- zirconium sulfide Zr3S [P4_2/n], (001) slab: r2SCAN meta-GGA surface energy per unit area 1.67 J/m^2
- lead bromoiodide [Pnma], (301) slab: r2SCAN+rVV10 surface energy per unit area 0.24 J/m^2
- copper magnesium gallium telluride CuMgGaTe3 [Cm], (010) slab: r2SCAN+rVV10 surface energy per unit area 0.45 J/m^2
- Ag2HgSnTeSe3 [Cm], (001) surface: r2SCAN meta-GGA surface energy per unit area 0.21 J/m^2
- zirconium nitride Zr6N [P-31m], (10-10) slab: r2SCAN meta-GGA surface energy per unit area 1.69 J/m^2
- V20BeSi4C7 [Cmm2], (010) slab: r2SCAN meta-GGA surface energy per unit area 3.08 J/m^2
- silver aluminum tin sulfide AgAlSnS4 [P4_322], (001) slab: r2SCAN meta-GGA surface energy per unit area 0.50 J/m^2
- hafnium tantalum oxide Hf7TaO16 [P1], (10-1) slab: r2SCAN meta-GGA surface energy per unit area 1.43 J/m^2